compound & symmetry & case & theory & volume [Å³/atom] \\
\hline
Ti₂NbSiGe₅ & C2, no. 5 & at 2 gigapascals & HSE06 & 15.2 \\
NbZrW₂C₄ & P2/m, no. 10 & - & HSE06 & 10.9 \\